We ran DFT (r2SCAN) on an O atom (bonded to 2 In and 1 Ga at 1.83 to 2.13 Å) (the higher in coupling of 2 such) in low-density non-crystalline InGaZnO4 (mass density 5.53 g/cm³) (defect-free, quenched sample 6) (remark: such values missed their lab check; a learned potential made the glass) and found that its NQCC C_Q for ¹⁷O is 5.01 MHz and its quadrupolar asymmetry parameter η_Q is 0.24.
We ran DFT (r2SCAN) on an O atom (bonded to 2 In and 2 Zn at 1.97 to 2.09 Å) in In-Ga-Zn oxide (amorphous, 2:3:1 metal atomic ratio) (defect-free, quenched sample 1) (remark: such values missed their lab check; a learned potential made the glass) and found that its NQCC C_Q for ¹⁷O is 2.70 MHz and its quadrupolar asymmetry parameter η_Q is 0.72.